CdGeS4Zn [I-4] / PET-OMat-S+D3(BJ) (machine-learned potential) / mean atomic volume: 21.8 Å³ per atom
S3Te4Zn7 [Imm2] / DFT (PBEsol) / bulk modulus: 58 GPa
Ca2NNiPt [P4/mmm] / r2SCAN meta-GGA (remark: without LO-TO splitting) / ω_max(Γ): 870 cm⁻¹
Mg3Co4Si4 [I-43m] / r2SCAN meta-GGA / mean atomic volume: 14.5 Å³ per atom